LAK on r²SCAN geometries predicts that wurtzite CdS (P6₃mc) with an In-for-Cd substitution of 6.25%, 1.2×10²¹ per cm³ (neutral dopants in a periodic supercell, lattice constants fixed at the undoped r2SCAN+rVV10 values, without SOC) (remark: the same calculation in HSE06 missed its lab check) has a calculated doping-induced change in the separation of the host-like conduction and valence band edges of -0.166 eV.